Task: estimate the DFT (PBEsol) result for ilmenite-type LiNbO3 [R-3].
Answer: energy difference ΔE with respect to the P4mm phase -50.32 meV/atom